Computed values

## Zr₂LaKO₆ (space group Imm2)
DFT (PBEsol) results
cell volume per atom: 13.8 A^3/atom

## AgPd₂Hf (space group P4/mmm)
HSE06 hybrid DFT results
cell volume per atom: 16.9 A^3/atom